Computed values

HSE06@PBE gives Ge3Si3N8 [Pm] ((010) biaxial strain, ε = -0.8%) a computed direct gap Eg,dir of 5.080 eV.
r2SCAN predicts that Mg2MnSe3 [C2/m] ((100) biaxial strain, ε = +2%) has a maximum local spin moment of 4.399 Bohr magnetons.